Calculated properties

## interfacial Sc_Ti in Ti5Si3(10-11)/Si(001), 1.69×10¹⁴ per cm²
r2SCAN results
remark: an idealized interface; this method failed its lab check
electron Schottky barrier height: 0.07 eV
barrier height for hole injection from the contact: 0.71 eV

## ZrSiO4(100)/YInO3(10-10)
r2SCAN+rVV10 results
W_sep: 1.68 J/m2
shortest interatomic distance across the interface: 2.04 Å
interface dipole: 1.66 eV